{"compound": "LuTi2Al3Ga", "space_group": "Fmm2", "method": "OFR2", "formation energy [eV/atom]": -0.5}
{"compound": "Al4HgSr2Zn3", "space_group": "Amm2, #38", "method": "HSE", "formation energy [eV/atom]": -0.3}
{"compound": "Cd2S3Te2Zn3", "space_group": "R3m, #160", "method": "OFR2", "remark": "doubtful: it includes the strain energy of another functional's geometry", "formation energy [eV/atom]": -0.6}
{"compound": "GeHf", "space_group": "Fm-3m, #225", "method": "GGA-PBEsol", "formation energy [eV/atom]": -0.6}
{"compound": "Mg2PtAg", "space_group": "Pmmm", "method": "r²SCAN", "formation energy [eV/atom]": -0.6}
{"compound": "Cd4S4TeZn", "space_group": "I-4, #82", "method": "mBEEF", "formation energy [eV/atom]": -0.7}
{"compound": "MgPb2SnTeS3", "space_group": "Pm", "method": "GGA-PBEsol", "formation energy [eV/atom]": -0.6}
{"compound": "BNbNi", "space_group": "P-62m, #189", "method": "GGA-PBEsol", "formation energy [eV/atom]": -0.6}